Calculated properties

triclinic ZnGa₂S₂Se₂ in #1 by PBEsol → hole mass (harmonic mean over directions) 0.353 m_e, shear modulus (Hill average) 27.70 GPa, Young's modulus (Hill average) 69.07 GPa, highest zone-centre vibration of the computed cell 349.8 cm⁻¹, Poisson's ratio (Hill average) 0.247, longitudinal speed of sound in a polycrystal 4.243 km/s
rhombohedral SrCoGe₂ in #166, neutral point defect Vac_{Co}, 32-atom simulation cell, with respect to the elemental phases by PBEsol → formation energy 0.90 eV